Within r2SCAN+rVV10+SOC, a neutral F interstitial in Pb2SeTe in Pmmn (32-atom cell, from the pure elements) (remark: doubtful: it includes the strain energy of another functional's geometry) is found to have a formation enthalpy of -2.3 eV.
A neutral Nb-on-Al antisite in Sr3NbAl2O9 in P-3m1 (45-atom cell, from the pure elements) was studied in r²SCAN, where its formation enthalpy equals -3.8 eV.
A neutral vacant Sr site in BiSrBS4 in No. 2 (28-atom cell, from the pure elements) was studied in vdW-DF-cx (remark: doubtful: it includes the strain energy of another functional's geometry), where its formation enthalpy equals 6.5 eV.
Neutral antisite In on the Sb sublattice (next to 1 Al and 3 In) in Al2In3AsSb4 in No. 5 (30-atom cell, from the pure elements) was studied in PET-OMAD-S (machine-learned potential), where its formation enthalpy equals 1.6 eV.
A neutral vacant Se site (site 1 of 5) in Zn6MgSe5Te2 in No. 160 (42-atom cell, from the pure elements) was studied in GGA-PBEsol, where its formation enthalpy equals 3.5 eV.
A neutral Sn vacancy (2-fold site) in PdSn6Bi2 in P31m (27-atom cell, from the pure elements) was studied in HSE (remark: doubtful: it includes the strain energy of another functional's geometry), where its formation enthalpy equals 0.3 eV.
Within r²SCAN, neutral antisite S on the Se sublattice (site 2 of 2) in Hg4S3Se in No. 156 (48-atom cell, from the pure elements) (remark: doubtful: it includes the strain energy of another functional's geometry) is found to have a formation enthalpy of 0.0 eV.
A neutral vacant Sc site in Pt6HfSc in No. 123 (32-atom cell, from the pure elements) was studied in GGA-PBEsol, where its formation enthalpy equals 5.3 eV.
A neutral La vacancy in La2Zn5Al3 in P-4m2 (40-atom cell, from the pure elements) was studied in GGA-PBEsol, where its formation enthalpy equals 4.1 eV.
A neutral vacant Fe site (next to 2 Fe, 6 Ni and 4 Pt) in Ni5Pt3Fe4 in No. 6 (24-atom cell, from the pure elements) was studied in GGA-PBEsol, where its formation enthalpy equals 1.7 eV.
A neutral vacant Al site in Al3Ni2IrY3 in No. 157 (27-atom cell, from the pure elements) was studied in GGA-PBEsol, where its formation enthalpy equals 2.2 eV.
Within r²SCAN, a neutral vacant Rh site (5-fold site) in Rh3La2MgGe4 in No. 115 (30-atom cell, from the pure elements) is found to have a formation enthalpy of 1.7 eV.